Relaxed structures from a DFT study of interstitial O near the interface of HfO2/SiO2 on Si0.5Ge0.5(001) strained to Si

They can include metastable forms and reference structures, such as a clean host or a free molecule. Learned potentials proposed many of the starting structures, and made any amorphous part.

A periodic cell (Ge40H4Hf33O131Si82, charge -2), relaxed in HSE06:
290
Lattice="10.8885 0 0 0 10.8885 0 1.0953 -0.3708 38.3968" pbc="T T T"
O 8.279 8.145 0.029
Si 9.434 9.282 0.146
Si 4.005 3.868 0.175
Si 3.992 9.456 0.225
Si 1.577 1.749 0.287
Si 1.94 7.076 0.255
Si 9.073 3.63 0.447
Si 7.185 6.991 0.35
Si 7.45 1.823 0.45
Si 0.168 8.123 1.444
Si 2.803 0.108 1.504
Ge 5.562 8.246 1.52
Si 8.447 0.058 1.569
Si 5.609 2.764 1.552
Si 2.998 5.508 1.574
Ge 10.927 2.816 1.67
Si 8.275 5.434 1.68
Si 4.214 1.402 2.915
Si 9.723 6.812 2.937
Ge 1.497 9.541 2.888
Ge 6.972 9.629 2.931
Ge 1.514 4.224 2.968
Ge 4.282 6.864 3.029
Ge 9.713 1.341 3.108
Ge 6.888 4.118 3.063
Si 5.544 0.05 4.339
Si 2.873 2.772 4.295
Si 8.339 8.2 4.277
Si 8.316 2.763 4.411
Si 0.135 5.517 4.4
Si 2.882 8.25 4.351
Ge 0.214 -0.025 4.457
Ge 5.593 5.511 4.5
Ge 1.569 1.449 5.797
Ge 6.931 1.391 5.752
Ge 4.139 4.115 5.794
Si 9.681 4.13 5.774
Ge 1.525 6.88 5.754
Ge 7.018 6.925 5.812
Ge 9.618 9.528 5.782
Si 4.226 9.586 5.765
Si 2.908 0.058 7.175
Si 8.301 0.057 7.162
Ge 5.566 2.766 7.182
Si 11.006 2.767 7.178
Si 2.855 5.535 7.185
Si 8.364 5.507 7.159
Si 5.561 8.24 7.185
Ge 11.02 8.195 7.206
Ge 6.972 4.176 8.542
Ge 4.207 1.414 8.631
Si 9.647 1.393 8.553
Ge 1.497 4.16 8.559
Si 4.217 6.857 8.573
Ge 9.637 6.851 8.648
Ge 1.512 9.61 8.577
Ge 6.96 9.592 8.579
Si 8.297 2.765 9.913
Si 5.588 5.509 9.942
Si 10.949 0.013 9.957
Ge 5.611 0.065 10.041
Si 2.879 2.854 9.978
Si 2.868 8.218 9.953
Si 8.307 8.266 10.028
Ge 11.018 5.477 10.054
Ge 1.461 1.431 11.229
Ge 7.004 1.474 11.431
Ge 9.589 4.077 11.399
Si 4.281 4.177 11.366
Ge 1.486 6.929 11.427
Ge 6.913 6.882 11.374
Ge 4.231 9.525 11.399
Si 9.598 9.63 11.46
Si 2.85 0.122 12.599
Si 2.976 5.589 12.703
Ge 10.941 2.623 12.765
Si 5.56 2.786 12.809
Si 8.256 5.502 12.759
Si 8.249 0.074 12.886
Si 10.923 8.24 12.854
Ge 5.654 8.268 12.923
Ge 1.659 4.063 13.853
Ge 1.49 9.715 14.017
Si 4.227 1.299 14.096
Ge 6.881 4.202 14.221
Si 9.642 6.731 14.216
Ge 4.09 6.947 14.323
Ge 9.468 1.509 14.388
Ge 7.185 9.455 14.45
Si 11.107 5.208 15.238
Si 2.643 2.502 15.302
Si 3.201 8.895 15.438
Si 5.112 10.411 15.364
Si 11.275 0.325 15.472
Si 5.708 5.818 15.588
Si 8.644 3.596 15.745
O 1.508 1.466 15.847
O 10.271 3.92 15.861
O 6.729 7.052 15.987
Si 8.314 6.702 16.169
H 0.921 5.952 16.322
O 8.272 5.111 16.559
O 3.127 3.261 16.678
H 5.242 0.03 16.769
O 8.166 2.517 16.901
O 2.452 8.763 16.941
O 11.172 10.386 16.919
O 5.231 5.252 17.056
O 8.846 7.592 17.448
Si 1.253 9.437 17.801
Si 2.723 3.28 18.23
Si 7.965 2.778 18.455
O 1.209 3.82 18.473
Si 5.381 4.636 18.51
O 10.414 5.843 18.521
O 11.198 8.321 18.505
Si 9.918 7.364 18.618
O 6.553 3.541 18.666
O 2.84 1.795 18.849
O 9.365 3.442 19.006
O 3.897 4.142 18.965
Si 10.709 4.375 19.089
O 1.949 10.226 19.051
O 7.671 1.414 19.266
O 5.891 5.679 19.672
Si 2.156 0.731 19.819
O 9.169 7.625 20.075
O 0.691 1.33 20.248
O 6.824 10.023 20.324
Si 7.683 0.503 20.571
O 10.93 4.594 20.679
O 9.269 0.21 20.839
Si 6.421 5.191 21.125
O 3.024 0.558 21.179
Si 10.526 1.021 21.399
O 7.886 4.577 21.422
Si 9.293 7.93 21.643
Hf 6.093 8.747 21.602
O 5.345 4.143 21.784
O 6.418 6.628 21.9
O 7.18 1.176 21.955
O 3.31 5.746 22.025
O 10.388 8.949 22.072
Hf 9.773 4.421 22.169
O 10.101 2.366 22.282
O 4.244 8.211 22.268
O 7.914 8.482 22.412
O 2.902 3.137 22.503
Si 3.946 4.349 22.528
O 9.437 6.535 22.521
O 1.638 7.711 22.494
O 11.233 0.283 22.667
Si 3.09 7.176 22.723
O 5.549 10.195 22.902
Hf 3.171 1.032 23.07
O 11.323 4.77 23.523
Hf 0.798 9.238 23.496
O 2.705 9.953 23.629
Hf 7.626 6.58 23.683
Hf 6.652 0.822 23.827
O 4.942 1.878 23.881
O 1.667 1.822 24.098
O 3.904 4.561 24.193
O 6.518 4.956 24.192
Hf 10.515 1.534 24.286
O 8.903 4.826 24.33
O 8.475 1.951 24.363
O 3.407 7.179 24.398
O 5.943 7.559 24.438
Hf 1.905 3.823 24.531
Hf 4.535 9.162 24.452
O 11.53 7.821 25.013
Hf 10.476 6.028 25.055
O 8.773 7.419 25.139
O 10.709 10.598 25.071
O 6.284 10.138 25.228
Hf 5.093 5.88 25.346
O 3.773 0.315 25.443
Hf 7.558 3.572 25.373
O 11.062 3.036 25.616
O 1.423 5.473 25.805
O 6.62 1.654 25.853
Hf 4.584 2.158 26.024
O 2.774 3 26.255
O 5.639 3.978 26.308
Hf 2.216 7.302 26.355
O 3.765 8.756 26.362
O 6.749 6.247 26.689
O 3.805 6.002 26.861
O 9.845 5.987 26.946
O 8.668 9.751 26.86
Hf 6.891 -0.25 27.08
Hf 8.355 7.559 27.123
Hf 10.588 10.41 27.128
O 1.514 0.753 27.206
O 1.341 9.107 27.22
O 8.04 3.735 27.269
Hf 3.084 10.453 27.25
O 9.982 1.433 27.394
Hf 0.996 2.691 27.504
O 4.747 0.906 27.699
O 6.547 8.828 27.9
Hf 6.563 4.901 28.249
O 2 6.891 28.415
O 10.031 7.923 28.36
O 7.312 1.128 28.521
O 10.441 3.896 28.542
Hf 8.929 2.481 28.725
O 2.286 3.778 28.669
O 4.952 3.692 28.848
Hf 3.437 5.453 28.843
O 8.084 6.154 28.892
Hf 10.016 5.841 29.078
O 5.27 6.398 29.194
O 2.83 9.701 29.223
O 10.675 10.314 29.209
Hf 0.886 8.495 29.318
Hf 5.641 1.87 29.539
O 0.969 1.852 29.7
Hf 5.808 8.336 29.724
O 7.347 3.442 29.753
O 5.456 10.49 30.003
O 3.773 1.502 30.236
O 11.117 6.92 30.448
Hf 2.4 2.961 30.544
O 9.319 1.856 30.613
O 2.935 5.099 30.722
O 7.423 8.213 30.7
Hf 10.938 0.47 30.923
Hf 3.658 10.366 30.868
O 9.585 4.637 31.081
O 4.46 8.481 31.235
O 0.941 9.343 31.226
O 5.891 2.49 31.584
Hf 7.971 3.228 31.74
O 1.988 0.832 31.935
O 1.101 3.672 31.999
Si 10.621 4.481 32.298
Si 7.756 8.391 32.268
O 3.543 3.374 32.4
O 7.11 4.912 32.411
O 9.211 7.821 32.518
Hf 11.202 7.851 32.483
O 9.919 0.083 32.615
O 2.436 7.204 32.593
O 7.512 9.932 32.658
Hf 2.552 5.176 32.8
Si 4.866 2.59 32.851
O 11.28 5.795 32.948
O 7.847 1.684 32.953
O 3.254 9.83 33.036
O 6.546 7.575 33.076
O 4.29 1.106 33.207
Si 8.45 0.232 33.264
Si 2.781 0.463 33.329
O 4.769 5.943 33.273
Hf 4.097 7.942 33.296
O 9.801 3.57 33.395
Si 6.416 5.927 33.422
O 5.457 3.31 34.184
O 11.206 8.718 34.259
O 1.945 0.772 34.632
O 2.479 5.21 34.753
O 7.219 5.836 34.831
O 8.288 0.062 34.882
Si 10.009 3.424 35.064
O 3.454 7.616 35.142
O 11.532 2.868 35.394
O 3.503 2.524 35.638
O 8.805 2.501 35.566
O 9.662 4.908 35.576
O 9.288 7.456 35.56
Si 5.127 2.789 35.715
Si 10.776 8.142 35.7
O 6.211 1.56 35.821
Si 1.977 1.939 35.772
Si 8.517 6.053 35.799
Si 2.473 6.461 35.776
Si 7.822 1.24 35.887
O 11.853 6.987 36.03
O 10.829 9.214 36.938
O 5.454 3.785 36.955
O 1.888 1.234 37.216
O 2.877 5.9 37.236
O 7.9 5.97 37.287
O 8.139 0.799 37.387
H 5.676 9.634 37.368
H 10.615 3.653 37.492
O 3.959 7.976 38.198
O 3.912 2.392 38.385

A periodic cell (Ge40H4Hf33O131Si82, charge +1, net moment 1 μB), relaxed in HSE06:
290
Lattice="10.8885 0 0 0 10.8885 0 1.0953 -0.3708 38.3968" pbc="T T T"
O 2.854 2.746 0.05
O 8.322 8.128 0.099
Si 9.467 9.274 0.139
Si 4.036 3.861 0.162
Si 1.977 7.06 0.23
Si 4.042 9.448 0.217
Si 1.601 1.738 0.273
Si 7.218 6.971 0.346
Si 7.484 1.809 0.428
Si 9.117 3.616 0.441
Si 0.212 8.11 1.434
Si 2.841 0.096 1.497
Si 5.65 2.754 1.547
Ge 5.607 8.236 1.528
Si 8.479 0.045 1.57
Si 3.026 5.492 1.574
Ge 0.072 2.8 1.68
Si 8.315 5.412 1.683
Si 4.26 1.384 2.902
Si 9.775 6.792 2.92
Ge 1.546 9.517 2.872
Ge 7.019 9.607 2.937
Ge 1.556 4.202 2.969
Ge 4.32 6.848 3.014
Ge 9.752 1.32 3.103
Ge 6.932 4.094 3.058
Si 5.587 0.032 4.339
Si 2.921 2.747 4.296
Si 8.398 8.169 4.278
Si 8.362 2.743 4.423
Si 0.17 5.492 4.402
Si 2.927 8.231 4.358
Ge 0.266 10.838 4.449
Ge 5.638 5.493 4.495
Ge 1.576 6.844 5.743
Ge 1.623 1.41 5.79
Ge 6.981 1.361 5.751
Ge 4.196 4.094 5.783
Si 9.73 4.102 5.782
Ge 7.088 6.877 5.804
Ge 9.679 9.503 5.773
Si 4.281 9.56 5.764
Si 2.961 0.024 7.188
Si 8.36 0.028 7.168
Ge 5.624 2.747 7.189
Si 11.066 2.732 7.171
Si 8.405 5.45 7.194
Si 2.913 5.507 7.191
Si 5.642 8.206 7.162
Ge 11.08 8.165 7.209
Si 9.705 1.371 8.547
Ge 1.566 4.106 8.546
Si 4.318 6.823 8.538
Ge 4.274 1.388 8.626
Ge 7.01 4.121 8.601
Ge 9.703 6.813 8.637
Ge 7.026 9.549 8.57
Ge 1.574 9.566 8.588
Si 3.011 8.194 9.916
Ge 5.691 0.038 10.04
Si 10.996 -0.01 9.95
Si 8.355 2.694 9.966
Si 2.952 2.82 9.995
Ge 11.103 5.436 10.035
Si 5.611 5.473 9.99
Si 8.358 8.21 10.03
Ge 1.544 1.371 11.209
Ge 1.694 6.84 11.322
Si 4.324 4.126 11.436
Ge 9.634 4.082 11.381
Ge 6.966 6.841 11.395
Ge 4.309 9.53 11.403
Si 9.686 9.547 11.432
Ge 7.057 1.386 11.508
Si 2.918 0.104 12.643
Si 11.169 8.177 12.642
Ge 11.039 2.634 12.686
Si 3.008 5.521 12.809
Si 8.316 5.485 12.797
Si 8.326 -0.071 12.949
Si 5.641 2.763 12.873
Ge 5.657 8.2 12.942
Ge 1.586 4.05 13.961
Si 9.912 6.751 13.977
Ge 1.597 9.605 13.998
Si 4.225 1.356 14.137
Ge 9.729 1.305 14.241
Ge 6.973 4.156 14.298
Ge 4.193 6.904 14.397
Ge 6.92 9.604 14.54
O 9.346 7.839 15.073
Si 10.955 5.176 15.305
Si 2.626 2.52 15.368
Si 0.523 0.197 15.484
Si 8.694 3.001 15.495
Si 3.206 8.813 15.546
Si 4.953 10.509 15.53
Si 5.855 5.799 15.665
O 1.566 1.387 15.868
O 9.824 4.118 15.899
O 7.095 6.784 16.038
Si 8.072 8.072 16.03
H 0.757 5.865 16.413
O 3.021 3.341 16.706
O 8.144 2.257 16.828
H 5.218 0.101 16.914
O 11.159 10.303 16.89
O 2.412 8.693 16.997
O 5.156 5.439 17.077
O 8.659 8.205 17.54
Si 1.225 9.411 17.874
Si 7.853 2.753 18.347
Si 2.553 3.43 18.261
O 6.442 3.543 18.264
O 9.995 5.994 18.321
O 1.043 4.061 18.374
Si 5.306 4.666 18.484
Si 9.708 7.565 18.616
O 11.135 8.324 18.551
O 9.208 3.545 18.785
O 2.624 1.948 18.867
O 3.797 4.249 18.931
Si 10.477 4.571 18.968
O 1.934 10.308 19.009
O 7.507 1.512 19.29
O 5.937 5.589 19.648
Si 2.045 0.81 19.843
O 9.008 7.743 20.076
O 11.435 1.317 20.218
O 6.69 10.095 20.321
O 10.695 4.787 20.538
Si 7.545 0.571 20.596
O 9.134 0.283 20.815
O 2.931 0.641 21.171
Si 6.391 5.216 21.164
Si 10.399 1.068 21.406
O 7.834 4.564 21.425
Si 9.198 8.018 21.656
Hf 6.011 8.82 21.651
O 5.28 4.193 21.784
O 6.397 6.687 21.858
O 7.061 1.251 21.966
O 3.247 5.796 22.01
O 10.348 8.997 22.008
O 10.041 2.452 22.243
Hf 9.721 4.499 22.175
O 4.167 8.255 22.212
O 7.847 8.588 22.449
O 2.852 3.186 22.5
Si 3.884 4.407 22.535
O 9.337 6.605 22.486
O 1.567 7.756 22.484
O 11.085 0.327 22.672
Si 3.023 7.228 22.711
O 5.425 10.285 22.917
Hf 3.139 1.079 23.093
O 11.284 4.834 23.489
Hf 0.723 9.28 23.489
O 2.622 10.004 23.611
Hf 7.57 6.659 23.706
Hf 6.585 0.875 23.862
O 4.888 1.957 23.911
O 1.604 1.856 24.069
O 3.841 4.631 24.189
O 6.468 5.025 24.173
Hf 10.45 1.579 24.298
O 8.415 2 24.344
O 8.857 4.881 24.302
O 3.349 7.247 24.383
O 5.875 7.63 24.406
Hf 1.85 3.864 24.523
Hf 4.45 9.231 24.478
O 11.472 7.863 25.004
Hf 10.427 6.067 25.067
O 8.734 7.468 25.143
O 10.661 10.645 25.075
O 6.232 10.18 25.232
Hf 5.04 5.937 25.339
O 3.725 0.348 25.425
Hf 7.502 3.627 25.361
O 11.014 3.092 25.602
O 1.378 5.515 25.794
O 6.576 1.701 25.862
Hf 4.538 2.208 26.048
O 2.721 3.039 26.238
O 5.586 4.028 26.282
Hf 2.159 7.343 26.354
O 3.715 8.796 26.373
O 6.708 6.285 26.669
O 3.754 6.048 26.852
O 9.802 6.021 26.949
O 8.624 9.791 26.863
Hf 6.841 -0.225 27.092
Hf 8.31 7.602 27.135
Hf 10.54 10.454 27.13
O 1.471 0.797 27.204
O 1.289 9.144 27.218
O 7.993 3.771 27.255
Hf 3.032 10.493 27.261
O 9.943 1.48 27.38
Hf 0.949 2.734 27.501
O 4.702 0.928 27.696
O 6.521 8.841 27.899
Hf 6.52 4.936 28.239
O 1.945 6.92 28.411
O 9.982 7.952 28.372
O 7.274 1.158 28.519
O 10.398 3.932 28.544
Hf 8.885 2.516 28.718
O 2.252 3.807 28.664
O 4.917 3.702 28.82
Hf 3.387 5.492 28.833
O 8.036 6.188 28.888
Hf 9.97 5.875 29.085
O 5.227 6.418 29.184
O 2.781 9.731 29.22
O 10.634 10.35 29.209
Hf 0.84 8.529 29.317
Hf 5.609 1.901 29.535
O 0.937 1.886 29.702
Hf 5.788 8.35 29.728
O 7.309 3.48 29.75
O 5.419 10.494 29.983
O 3.748 1.521 30.244
Hf 2.375 2.985 30.538
O 11.077 6.952 30.458
O 9.278 1.885 30.609
O 2.91 5.125 30.719
O 7.399 8.227 30.714
Hf 10.907 0.502 30.92
Hf 3.628 10.38 30.859
O 9.556 4.658 31.097
O 4.433 8.494 31.236
O 0.912 9.373 31.225
O 5.873 2.505 31.584
Hf 7.943 3.25 31.733
O 1.964 0.858 31.943
O 1.085 3.7 32
Si 10.603 4.504 32.303
Si 7.732 8.423 32.278
O 3.528 3.402 32.401
O 7.097 4.934 32.43
O 9.189 7.862 32.549
Hf 11.176 7.873 32.469
O 9.898 0.113 32.618
O 2.416 7.227 32.6
O 7.482 9.968 32.656
Si 4.846 2.611 32.847
Hf 2.532 5.201 32.786
O 7.831 1.723 32.984
O 11.258 5.82 32.955
O 3.239 9.853 33.037
O 6.528 7.605 33.096
O 4.268 1.137 33.231
Si 8.429 0.261 33.258
Si 2.764 0.484 33.326
O 4.755 5.966 33.287
Hf 4.081 7.966 33.287
O 9.805 3.584 33.413
Si 6.402 5.956 33.429
O 5.446 3.323 34.188
O 11.216 8.717 34.273
O 1.942 0.787 34.646
O 2.459 5.216 34.754
O 7.212 5.859 34.846
O 8.285 0.072 34.883
Si 10.012 3.434 35.064
O 3.448 7.634 35.157
O 11.533 2.884 35.434
O 8.823 2.509 35.61
O 9.662 4.911 35.607
O 9.294 7.464 35.603
O 3.507 2.537 35.687
Si 5.13 2.796 35.705
Si 10.789 8.14 35.7
O 6.22 1.578 35.849
Si 1.978 1.953 35.772
Si 8.518 6.059 35.793
Si 2.475 6.47 35.761
Si 7.83 1.25 35.88
O 11.864 6.999 36.088
O 5.462 3.788 36.966
O 10.834 9.22 36.953
O 1.899 1.244 37.232
O 2.905 5.894 37.229
O 7.91 5.97 37.302
O 8.144 0.788 37.391
H 5.733 9.627 37.37
H 10.691 3.674 37.513
O 4.014 7.959 38.231

A periodic cell (Ge40H4Hf33O131Si82, charge -2), relaxed in HSE06:
290
Lattice="10.8885 0 0 0 10.8885 0 1.0953 -0.3708 38.3968" pbc="T T T"
O 8.335 8.09 0.036
Si 4.041 3.828 0.177
Si 9.473 9.244 0.155
Si 4.047 9.413 0.236
Si 1.615 1.708 0.283
Si 1.982 7.039 0.253
Si 7.488 1.78 0.45
Si 7.225 6.95 0.359
Si 9.117 3.583 0.453
Si 0.216 8.084 1.448
Si 2.847 0.064 1.504
Ge 5.614 8.205 1.539
Si 8.484 0.012 1.576
Si 5.651 2.722 1.554
Si 3.032 5.461 1.576
Ge 0.085 2.771 1.678
Si 8.318 5.387 1.684
Si 4.265 1.352 2.919
Si 9.775 6.761 2.94
Ge 1.555 9.489 2.895
Ge 1.564 4.17 2.985
Ge 4.333 6.806 3.03
Ge 7.03 9.574 2.956
Ge 9.766 1.286 3.11
Ge 6.942 4.06 3.069
Si 2.93 2.717 4.309
Si 8.402 8.139 4.3
Si 5.598 0.001 4.351
Si 8.374 2.705 4.419
Si 0.182 5.466 4.413
Si 2.94 8.192 4.358
Ge 5.648 5.452 4.501
Ge 0.271 10.811 4.461
Ge 6.995 1.332 5.767
Ge 1.633 1.383 5.81
Ge 4.204 4.06 5.806
Si 9.738 4.068 5.79
Ge 1.589 6.819 5.763
Ge 7.084 6.842 5.825
Si 4.291 9.521 5.772
Ge 9.689 9.472 5.798
Si 2.974 -0.013 7.19
Si 8.369 -0.003 7.178
Ge 5.634 2.712 7.194
Si 11.076 2.71 7.187
Si 8.416 5.421 7.197
Si 2.917 5.475 7.201
Ge 0.208 8.138 7.219
Si 5.633 8.168 7.184
Ge 4.286 1.344 8.633
Si 9.716 1.343 8.565
Ge 1.577 4.085 8.577
Ge 7.02 4.092 8.607
Si 4.287 6.802 8.579
Ge 9.723 6.777 8.647
Ge 1.591 9.54 8.611
Ge 7.04 9.502 8.579
Ge 5.696 -0.019 10.027
Si 11.024 -0.03 9.965
Si 8.372 2.673 9.971
Si 2.963 2.77 9.992
Si 5.616 5.449 9.981
Si 2.969 8.157 9.989
Si 8.393 8.177 10.03
Ge 11.106 5.416 10.062
Ge 1.578 1.328 11.257
Si 4.349 4.067 11.41
Ge 9.646 4.055 11.413
Ge 1.603 6.846 11.441
Ge 7.024 6.775 11.377
Ge 4.316 9.502 11.433
Si 9.737 9.511 11.445
Ge 7.061 1.343 11.473
Si 2.911 0.034 12.701
Ge 11.049 2.604 12.705
Si 5.727 2.767 12.835
Si 8.271 5.39 12.832
Si 3.008 5.455 12.765
Si 8.389 -0.07 12.895
Ge 5.712 8.141 12.888
Si 11.11 8.218 12.855
Ge 1.541 4.086 13.989
Si 4.27 1.379 14.072
Si 9.653 6.827 14.116
Ge 1.718 9.529 14.191
Ge 9.721 1.308 14.291
Ge 4.165 6.893 14.265
Ge 6.786 4.282 14.361
Ge 7.031 9.545 14.446
Si 2.657 2.532 15.332
Si 10.851 5.232 15.292
Si 8.586 3.072 15.381
Si 0.562 0.206 15.499
Si 5.084 10.565 15.454
Si 8.241 7.843 15.757
Si 3.579 8.716 15.818
O 1.6 1.416 15.889
O 9.776 4.121 15.894
Si 5.462 6.625 16.169
O 7.088 6.772 16.178
H 0.71 5.854 16.41
O 3.088 3.321 16.708
H 5.46 0.228 16.791
O 8.076 2.322 16.771
O 4.814 7.989 16.802
O 11.188 10.376 16.974
O 2.444 8.746 17.059
O 5.118 5.407 17.17
O 8.974 8.111 17.234
Si 1.26 9.43 17.883
Si 2.589 3.379 18.231
Si 7.854 2.745 18.291
O 10.06 5.947 18.347
O 6.438 3.514 18.42
O 1.07 3.987 18.372
Si 5.284 4.631 18.528
Si 9.806 7.538 18.493
O 11.212 8.308 18.594
O 9.218 3.506 18.795
O 2.65 1.896 18.857
Si 10.508 4.502 18.925
O 3.792 4.174 19.008
O 1.922 10.268 19.118
O 7.581 1.464 19.235
O 5.894 5.581 19.706
Si 2.054 0.799 19.843
O 9.017 7.763 19.953
O 11.457 1.348 20.248
O 6.707 10.095 20.306
O 10.723 4.705 20.521
Si 7.565 0.575 20.552
O 9.141 0.267 20.856
O 2.935 0.665 21.199
Si 6.379 5.178 21.181
Si 10.412 1.062 21.406
O 7.829 4.551 21.479
Si 9.211 7.996 21.537
Hf 6.024 8.79 21.575
O 5.293 4.143 21.834
O 7.057 1.261 21.927
O 6.369 6.653 21.888
O 3.279 5.783 22.02
O 10.356 8.958 21.976
Hf 9.744 4.488 22.13
O 10.052 2.433 22.276
O 4.186 8.254 22.263
O 9.343 6.589 22.406
O 7.855 8.549 22.358
O 2.828 3.192 22.54
O 1.584 7.73 22.486
Si 3.892 4.387 22.553
O 11.093 0.305 22.675
Si 3.04 7.21 22.716
O 5.482 10.243 22.886
Hf 3.119 1.067 23.098
O 11.292 4.838 23.49
Hf 0.72 9.259 23.456
O 2.623 9.986 23.613
Hf 7.596 6.637 23.652
Hf 6.59 0.874 23.809
O 4.889 1.939 23.889
O 1.591 1.846 24.088
O 3.852 4.615 24.209
O 6.485 5.016 24.18
Hf 10.448 1.566 24.288
O 8.415 1.991 24.337
O 8.869 4.886 24.302
O 3.363 7.222 24.389
O 5.904 7.611 24.419
Hf 4.483 9.201 24.43
Hf 1.849 3.855 24.518
O 11.483 7.853 24.994
Hf 10.439 6.059 25.057
O 8.743 7.461 25.118
O 10.653 10.626 25.067
O 6.234 10.182 25.21
Hf 7.519 3.621 25.349
Hf 5.062 5.933 25.337
O 3.721 0.357 25.414
O 11.008 3.091 25.603
O 6.578 1.697 25.843
O 1.386 5.509 25.8
Hf 4.548 2.203 26.022
O 2.726 3.027 26.238
O 5.604 4.023 26.29
Hf 2.177 7.34 26.337
O 3.728 8.796 26.346
O 6.717 6.284 26.681
O 3.77 6.046 26.85
O 9.802 6.018 26.941
O 8.626 9.782 26.85
Hf 6.844 -0.221 27.061
Hf 8.318 7.595 27.11
Hf 10.548 10.437 27.115
O 1.473 0.785 27.192
O 8.006 3.766 27.248
O 1.302 9.136 27.206
Hf 3.044 10.488 27.233
O 9.947 1.465 27.373
Hf 0.958 2.724 27.49
O 4.713 0.923 27.679
O 6.514 8.852 27.885
Hf 6.53 4.927 28.235
O 1.965 6.922 28.402
O 9.994 7.953 28.353
O 7.279 1.155 28.503
O 10.405 3.925 28.533
Hf 8.894 2.508 28.707
O 2.255 3.809 28.653
O 4.924 3.704 28.826
Hf 3.399 5.488 28.826
O 8.047 6.182 28.887
Hf 9.978 5.871 29.072
O 5.238 6.418 29.18
O 2.797 9.73 29.206
O 10.645 10.342 29.2
Hf 0.853 8.522 29.306
Hf 5.616 1.892 29.529
O 0.947 1.882 29.689
O 7.32 3.471 29.742
Hf 5.789 8.354 29.713
O 5.43 10.506 29.987
O 3.75 1.52 30.223
O 11.088 6.944 30.438
Hf 2.384 2.986 30.527
O 9.293 1.877 30.594
O 2.919 5.12 30.709
O 7.402 8.228 30.695
Hf 10.919 0.495 30.909
Hf 3.633 10.381 30.853
O 9.568 4.651 31.085
O 4.439 8.496 31.221
O 0.924 9.363 31.214
O 5.877 2.502 31.573
Hf 7.955 3.244 31.729
O 1.971 0.847 31.927
O 1.092 3.69 31.988
Si 10.61 4.494 32.297
Si 7.741 8.412 32.26
O 3.537 3.393 32.387
O 7.102 4.927 32.412
O 9.199 7.848 32.512
Hf 11.189 7.868 32.475
O 9.906 0.102 32.6
O 2.426 7.218 32.585
O 7.496 9.954 32.642
Si 4.855 2.602 32.843
Hf 2.542 5.191 32.789
O 7.838 1.704 32.95
O 11.269 5.812 32.94
O 3.24 9.842 33.023
O 6.539 7.593 33.077
O 4.275 1.119 33.193
Si 8.438 0.249 33.252
Si 2.768 0.475 33.317
O 4.766 5.959 33.269
Hf 4.086 7.956 33.288
O 9.808 3.574 33.398
Si 6.413 5.945 33.423
O 5.454 3.308 34.18
O 11.204 8.715 34.262
O 1.943 0.776 34.629
O 2.481 5.211 34.741
O 7.22 5.848 34.831
O 8.291 0.064 34.868
Si 10.018 3.421 35.065
O 3.452 7.62 35.136
O 11.542 2.867 35.402
O 3.512 2.521 35.642
O 8.818 2.494 35.571
O 9.666 4.903 35.58
O 9.293 7.452 35.566
Si 5.136 2.781 35.713
Si 10.784 8.133 35.702
O 6.224 1.555 35.819
Si 1.986 1.934 35.776
Si 8.521 6.049 35.801
Si 2.481 6.457 35.77
Si 7.835 1.234 35.887
O 11.86 6.976 36.029
O 10.849 9.197 36.948
O 5.473 3.769 36.958
O 1.911 1.217 37.216
O 2.896 5.886 37.225
O 7.912 5.953 37.293
O 8.162 0.776 37.381
H 5.737 9.589 37.382
H 10.657 3.607 37.498
O 4.022 7.926 38.206
O 3.961 2.339 38.382
